Simulation summary

1. TaRhPt (space group #44): r2SCAN EFG Vzz (Pt) -12.3 ×10²¹ V/m², quadrupole asymmetry parameter for platinum 0.79
2. BaIrAgGe (space group #129): r2SCAN EFG Vzz (Ir) 17.3 ×10²¹ V/m², quadrupole asymmetry parameter for iridium 0.00
3. HfZr2Pt2 (space group #127): r2SCAN EFG Vzz (Hf) 16.6 ×10²¹ V/m², Hf quadrupolar coupling magnitude 1353 MHz, position of the highest-frequency peak in the hafnium NQR spectrum 290 MHz
4. Hf6CoPt2 (space group Amm2): r2SCAN EFG Vzz (Pt) 28.7 ×10²¹ V/m², quadrupole asymmetry parameter for platinum 0.86
5. HfZrAuIn (space group P4mm): r2SCAN EFG Vzz (Au) -20.3 ×10²¹ V/m², quadrupole asymmetry parameter for gold 0.00, Au quadrupolar coupling magnitude 269 MHz, position of the highest-frequency peak in the gold NQR spectrum 134 MHz
6. Sc2IrAl3 (space group #166): r2SCAN EFG Vzz (Ir) 5.16 ×10²¹ V/m², quadrupole asymmetry parameter for iridium 0.00
7. SrIrAuGa2 (space group #129): r2SCAN EFG Vzz (Ir) -6.93 ×10²¹ V/m², quadrupole asymmetry parameter for iridium 0.00
8. Sc6IrIn5 (space group #71): r2SCAN EFG Vzz (Ir) -11.8 ×10²¹ V/m², quadrupole asymmetry parameter for iridium 0.42, Ir quadrupolar coupling magnitude 234 MHz, position of the highest-frequency peak in the iridium NQR spectrum 120 MHz
9. Co6Ni5Ir (space group #65): r2SCAN EFG Vzz (Ir) -1.93 ×10²¹ V/m², quadrupole asymmetry parameter for iridium 0.00, Ir quadrupolar coupling magnitude 38.1 MHz, position of the highest-frequency peak in the iridium NQR spectrum 19.0 MHz
10. IrSb2 (space group #14): r2SCAN EFG Vzz (Ir) 15.9 ×10²¹ V/m², quadrupole asymmetry parameter for iridium 0.55, Ir quadrupolar coupling magnitude 313 MHz, position of the highest-frequency peak in the iridium NQR spectrum 164 MHz
11. NiAu2Zn4 (space group #139): r2SCAN EFG Vzz (Au) -5.65 ×10²¹ V/m², quadrupole asymmetry parameter for gold 0.00
12. Y5Pt2In (space group I4/mcm): r2SCAN EFG Vzz (Pt) -11.2 ×10²¹ V/m², quadrupole asymmetry parameter for platinum 0.92
13. Ba3Au2Al9 (space group Immm): r2SCAN EFG Vzz (Au) 16.8 ×10²¹ V/m², quadrupole asymmetry parameter for gold 0.26, Au quadrupolar coupling magnitude 222 MHz, position of the highest-frequency peak in the gold NQR spectrum 112 MHz
14. LaRhAuSi2 (space group #119): r2SCAN EFG Vzz (Au) 1.09 ×10²¹ V/m², quadrupole asymmetry parameter for gold 0.00, Au quadrupolar coupling magnitude 14.4 MHz, position of the highest-frequency peak in the gold NQR spectrum 7.21 MHz, EFG Vzz (Si) -1.97 ×10²¹ V/m²
15. La9Rh4Ir2 (space group #165): r2SCAN EFG Vzz (Ir) -12.7 ×10²¹ V/m², quadrupole asymmetry parameter for iridium 0.00, Ir quadrupolar coupling magnitude 250 MHz, position of the highest-frequency peak in the iridium NQR spectrum 125 MHz
16. Rb2Sr2IrO6 (space group #12): r2SCAN EFG Vzz (Ir) 1.17 ×10²¹ V/m², quadrupole asymmetry parameter for iridium 0.20, Ir quadrupolar coupling magnitude 23.1 MHz, position of the highest-frequency peak in the iridium NQR spectrum 11.6 MHz
17. SrRhIrAs2 (space group #119): r2SCAN EFG Vzz (Rh) 0.46 ×10²¹ V/m²
18. CoIr (space group #12): r2SCAN EFG Vzz (Ir) -1.19 ×10²¹ V/m², quadrupole asymmetry parameter for iridium 0.23
19. Sc4PtAgAu2 (space group R-3m): r2SCAN EFG Vzz (Pt) 6.46 ×10²¹ V/m², quadrupole asymmetry parameter for platinum 0.00, EFG Vzz (Au) 2.61 ×10²¹ V/m², quadrupole asymmetry parameter for gold 0.00
20. HoIr3B2 (space group #191): r2SCAN EFG Vzz (Ir) 16.7 ×10²¹ V/m², quadrupole asymmetry parameter for iridium 0.48, Ir quadrupolar coupling magnitude 329 MHz, position of the highest-frequency peak in the iridium NQR spectrum 171 MHz, EFG Vzz (B) -0.32 ×10²¹ V/m²
21. Y2Ga (space group I4/mcm): r2SCAN EFG Vzz (Y) 6.26 ×10²¹ V/m², quadrupole asymmetry parameter for yttrium 0.55, EFG Vzz (Ga) 7.27 ×10²¹ V/m², quadrupole asymmetry parameter for gallium 0.00, Ga quadrupolar coupling magnitude 30.0 MHz, position of the highest-frequency peak in the gallium NQR spectrum 15.0 MHz
22. Y2Ir2In (space group C2/c): r2SCAN EFG Vzz (Ir) -18.2 ×10²¹ V/m², quadrupole asymmetry parameter for iridium 0.75, Ir quadrupolar coupling magnitude 358 MHz, position of the highest-frequency peak in the iridium NQR spectrum 195 MHz
23. RbLiHg2F8 (space group P-1): r2SCAN EFG Vzz (Hg) 16.2 ×10²¹ V/m², quadrupole asymmetry parameter for mercury 0.17, Hg quadrupolar coupling magnitude 151 MHz, position of the highest-frequency peak in the mercury NQR spectrum 76.0 MHz
24. CePt3Be2 (space group #191): r2SCAN EFG Vzz (Pt) -20.1 ×10²¹ V/m², quadrupole asymmetry parameter for platinum 0.54